Task: estimate the PBEsol result for Mg2Sc3Ag (space group P4/mmm) (remark: without LO-TO splitting).
Answer: highest zone-center phonon frequency 263 cm⁻¹

Q: What does PBEsol give for Ga4AlN2As3 (space group R3m) (remark: without LO-TO splitting)?
A: The highest zone-center phonon frequency is 603 cm⁻¹.